Calculated properties

We ran PBEsol ΔSCF on r²SCAN+rVV10 geometries on a C atom (bonded to 3 H and C; C-C 1.50 Å) of intact adsorbed AlMe2(OiPr) on amorphous SiO2 surface at a coverage of 4.1 Si-CH3 groups per nm² (adsorbate coverage of 0.69 per nm²) (remark: not checked against measurements; one small patch, and a learned potential made the glass) and found that its C 1s XPS chemical shift vs. C bonded to 3 H and one C in gaseous Me2Al(OiPr) is -0.97 eV.
We ran PBEsol ΔSCF on r²SCAN+rVV10 geometries on a C atom (in CO; bonded to O, and to Ru of the surface) of reacted Co(CO)3(NO) (split into C2CoNO3 (on Al and Ru) and CO (on Ru)) on clean RuAl(110) surface (adsorbate coverage of 1.00 per nm²) (remark: not checked against measurements; other products may be lower) and found that its XPS chemical shift of C 1s vs. C bonded to O and Co in the free Co(CO)3(NO) molecule, corrected by adding the adsorbate-free surface's work function is -3.35 eV.
We ran r²SCAN ΔSCF on r²SCAN+rVV10 geometries on a C atom (in C5H13O2Si; bonded to 3 H and O; 2.1 Å above the adsorbate-free surface's top heavy atom) of the adsorbed product of the step N-H* + Si(nPr)(OMe)3 → N-Si(nPr)(OMe)2* + MeOH on β-Si3N4(0001) with 6.0 NH2 and 6.0 NH per nm² (coverage 0.67 per nm²) (remark: not checked against measurements; the product may have lower forms) and found that its core-level C 1s binding-energy shift (relative to C bonded to 3 H and O in gaseous Si(nPr)(OMe)3) is -1.66 eV, its initial-state part of the C 1s shift (relative to C bonded to 3 H and O in gaseous Si(nPr)(OMe)3) is -0.59 eV and its final-state (screening) part of the C 1s shift (relative to C bonded to 3 H and O in gaseous Si(nPr)(OMe)3) is -1.07 eV.
When a C atom (bonded to 2 H and 2 C; one of 2 alike) of intact adsorbed (benzene)(1,3-cyclohexadiene)ruthenium on O-covered Mo(110) (0.50 ML, threefold sites, 2×1) (adsorbate coverage of 0.89 per nm²) is calculated with r²SCAN ΔSCF on r²SCAN+rVV10 geometries (remark: not checked against measurements; partly dissociated, with a bond stretched by over 18%; at best metastable, as a reacted form is lower; the hole is probably overscreened in this small cell; a charge-transfer final state, so the main line may lie higher), the core-level C 1s binding-energy shift (relative to C bonded to 2 H and 2 C in gaseous Ru(C6H6)(chd), after adding the adsorbate-free surface's work function) is 0.31 eV and the final-state (screening) part of the C 1s shift (relative to C bonded to 2 H and 2 C in gaseous Ru(C6H6)(chd), after adding the adsorbate-free surface's work function) is -1.43 eV.
When a C atom (bonded to 3 H and N; C-N 1.46 Å) of intact adsorbed Hf(NMe2)4 on clean monoclinic HfO2(-111) surface (adsorbate coverage of 0.76 per nm²) is calculated with PBEsol ΔSCF on r²SCAN+rVV10 geometries (remark: not checked against measurements), the C 1s CLS vs. the C site with one N and 3 H as bonded neighbours in gas-phase TDMAHf is -0.19 eV.
When a C atom (in a molecule with no bond to the surface; bonded to H and 2 O) of intact adsorbed HCOOH on (2×1)-reconstructed Si(100) surface with one Si–OH and one Si–H per dimer, all Si–OH on the same side of the row (adsorbate coverage of 0.85 per nm²) is calculated with r²SCAN ΔSCF on r²SCAN+rVV10 geometries (remark: not checked against measurements; at best metastable, as a reacted form is lower; less sure, as electrons probably drifted into a level that the hole pulls down; a charge-transfer final state, so the main line may lie higher), the C 1s CLS (ref. C bonded to H and 2 O in HCOOH gas) is -2.95 eV and the final-state (screening) part of the C 1s shift (relative to C bonded to H and 2 O in gaseous HCOOH) is -3.04 eV.
When a C atom (bonded to H, 2 C and Ru; C-C 1.42 to 1.47 Å, C-Ru 2.17 Å) of intact adsorbed Ru(EtCp)2 on bare W(110) (coverage 0.88 per nm²) is calculated with r²SCAN ΔSCF on r²SCAN+rVV10 geometries (remark: not checked against measurements; partly dissociated, with a bond stretched by over 18%), the C 1s core-level shift (CLS), vacuum-aligned by adding the adsorbate-free surface's work function, referenced to C bonded to H, 2 C and Ru in an isolated Ru(EtCp)2 molecule (heavy-neighbour distances 1.43, 1.43 and 2.18 Å) is -0.64 eV, the initial-state part of the C 1s shift (relative to C bonded to H, 2 C and Ru in gaseous Ru(EtCp)2, 1.43, 1.43 and 2.18 Å from its heavy neighbours, after adding the adsorbate-free surface's work function) is 1.54 eV and the final-state (screening) part of the C 1s shift (relative to C bonded to H, 2 C and Ru in gaseous Ru(EtCp)2, 1.43, 1.43 and 2.18 Å from its heavy neighbours, after adding the adsorbate-free surface's work function) is -2.18 eV.
We ran r²SCAN ΔSCF on r²SCAN+rVV10 geometries on a C atom (in C6H5S; bonded to 2 C and S) of reacted PhSH (split into C6H5S (on Zr) and H (on O)) on hydroxyl-covered monoclinic ZrO2(-111) with a bridging OH density of 4.5 × 10¹⁴ cm⁻² (adsorbate coverage of 0.75 per nm²) (remark: not checked against measurements; other products may be lower) and found that its core-level C 1s binding-energy shift (relative to C bonded to 2 C and S in gaseous PhSH) is -1.63 eV, its initial-state part of the C 1s shift (relative to C bonded to 2 C and S in gaseous PhSH) is -0.38 eV and its final-state (screening) part of the C 1s shift (relative to C bonded to 2 C and S in gaseous PhSH) is -1.25 eV.
When a C atom (bonded to 3 H and C) of intact adsorbed Si(nPr)Cl3 on bare TiN(100) (coverage 0.86 per nm²) is calculated with r²SCAN ΔSCF on r²SCAN+rVV10 geometries (remark: not checked against measurements; at best metastable, as a reacted form is lower; a bond of the surface opens; the hole is probably overscreened in this small cell), the core-level C 1s binding-energy shift (relative to C bonded to 3 H and C in gaseous Si(nPr)Cl3, after adding the adsorbate-free surface's work function) is -2.04 eV and the final-state (screening) part of the C 1s shift (relative to C bonded to 3 H and C in gaseous Si(nPr)Cl3, after adding the adsorbate-free surface's work function) is -1.54 eV.
When a C atom (in CH3; bonded to 3 H, and to 2 Rh of the surface) of reacted AlMe2Cl (split into CH3AlCl (on Rh) and CH3 (on Rh)) on bare Rh(111) (coverage 1.01 per nm²) is calculated with RPBE ΔSCF on r²SCAN+rVV10 geometries (remark: not checked against measurements; other products may be lower), the ΔEB(C 1s) relative to C bound to 3 H and Al in gaseous Me2AlCl, after adding the work function Φ of the adsorbate-free surface is -1.05 eV.
We ran PBEsol ΔSCF on HSE06 geometries on a C atom (bonded to 4 Si at 1.87 to 1.92 Å; 0.7 Å into the 4H-SiC from the interface at the C face (000-1) of 4H-SiC) in a stack of SiO2 on the polar faces of 4H-SiC (model 4) (remark: atoms' shifts narrowly missed their lab check; one small model of the interface) and found that its C 1s CLS vs. mean BE inside 4H-SiC is 0.40 eV, its initial-state contribution to the C 1s core-level shift relative to the mean line inside the 4H-SiC is 0.23 eV and its core-hole screening contribution to the C 1s shift with respect to the average line in the interior of the 4H-SiC is 0.17 eV.
We ran r²SCAN ΔSCF on r²SCAN+rVV10 geometries on a C atom (in CH3; bonded to 3 H, and to In of the surface) of reacted (3-dimethylaminopropyl)dimethylindium (split into C6H15InN (on O) and CH3 (on In)) on clean surface of InGaZnO4 in the amorphous phase (adsorbate coverage of 0.86 per nm²) (remark: not checked against measurements; one small patch, and a learned potential made the glass; other products may be lower) and found that its core-level C 1s binding-energy shift (relative to C bonded to 3 H and In in gaseous InMe2(dmp)) is 0.78 eV, its initial-state part of the C 1s shift (relative to C bonded to 3 H and In in gaseous InMe2(dmp)) is 1.88 eV and its final-state (screening) part of the C 1s shift (relative to C bonded to 3 H and In in gaseous InMe2(dmp)) is -1.10 eV.
We ran RPBE ΔSCF on r²SCAN+rVV10 geometries on a C atom (in C3H9Si; bonded to 3 H and Si; one of 3 alike) of reacted SiHMe3 (split into C3H9Si (on Ir) and H (on Ir)) on bare Ir(111) (coverage 0.98 per nm²) (remark: not checked against measurements; other products may be lower) and found that its core-level C 1s binding-energy shift (relative to C bonded to 3 H and Si in gaseous SiHMe3, after adding the adsorbate-free surface's work function) is -1.51 eV.
When a C atom (in C14H16Ru; bonded to H, 2 C and Ru, and to Ru of the surface) of reacted Ru(EtCp)2 (split into C14H16Ru (on Ru) and 2 × H (on Ru)) on uncovered (0001) face of ruthenium (adsorbate coverage of 0.99 per nm²) is calculated with PBEsol ΔSCF on r²SCAN+rVV10 geometries (remark: not checked against measurements; other products may be lower), the C 1s core-level shift (CLS), vacuum-aligned by adding the adsorbate-free surface's work function, referenced to C bonded to H, 2 C and Ru in an isolated Ru(EtCp)2 molecule (heavy-neighbour distances 1.43, 1.43 and 2.18 Å) is -0.14 eV.
When a C atom (in C6H6N; bonded to N and 2 C) of the adsorbed product of the step OH* + aniline → NHPh* + H2O on hydroxylated β-Ga2O3(010) at a terminal OH coverage of 5.8 nm⁻² and a bridging OH coverage of 5.8 nm⁻² (adsorbate coverage of 0.73 per nm²) is calculated with HSE06 ΔSCF on r²SCAN+rVV10 geometries (remark: not checked against measurements; the product may have lower forms), the C 1s binding energy shift vs. C bound to N and 2 C in gaseous aniline is -1.27 eV.
When a C atom (in C6H16HfN2; bonded to 2 H, N and C; C-N 1.45 Å, C-C 1.52 Å) of the adsorbed product of the step O-H* + O-Hf(NEtMe)3* → (O)2Hf(NEtMe)2* + HNEtMe (earlier: Hf(NEtMe)4 binds at O-H and loses NEtMe as HNEtMe) on hydroxylated α-Al2O3(0001), with 15.3 bridging OH per nm² (coverage 0.73 per nm²) is calculated with r²SCAN ΔSCF on r²SCAN+rVV10 geometries (remark: not checked against measurements; the product may have lower forms), the EB(C 1s) − EB(C 1s of C bonded to 2 H, N and C in gas-phase Hf(NEtMe)4) is -1.16 eV, the initial-state part of the C 1s shift (relative to C bonded to 2 H, N and C in gaseous Hf(NEtMe)4) is -0.50 eV and the final-state (screening) part of the C 1s shift (relative to C bonded to 2 H, N and C in gaseous Hf(NEtMe)4) is -0.66 eV.
We ran r²SCAN ΔSCF on r²SCAN+rVV10 geometries on a C atom (bonded to 3 H and N; one of 2 alike) of intact adsorbed SiMe3(NMe2) on clean GaAs(110) surface (adsorbate coverage of 0.74 per nm²) (remark: not checked against measurements) and found that its EB(C 1s) − EB(C 1s of C bonded to 3 H and one N in SiMe3(NMe2) gas) is -0.52 eV, its initial-state component of the C 1s chemical shift with respect to C with one N and 3 H neighbours in N,N-dimethyltrimethylsilylamine vapour is 1.38 eV and its C 1s final-state shift relative to C bonded to 3 H and N in gas-phase DMATMS is -1.90 eV.